## Nb in place of one Ti atom 4.7 Å below the Si-terminated C54-TiSi2(111) surface, axes a < b < c
rev-vdW-DF2 results
remark: the clean surface is partly reconstructed; run without spin, though it may be magnetic
shortest Nb–Ti distance: 3.18 Å